DFT results

compound & space group & system & functional & result \\
\hline
GeSi7C8 & P3m1 & -1.5% uniaxial strain along [0001] & HSE06@PBE & calculated smallest direct gap 4.373 eV \\
MoO$_{3}$ (molybdenum(VI) oxide) & - & two-dimensional structure & LDA & effective mass of electrons 0.52 m0 \\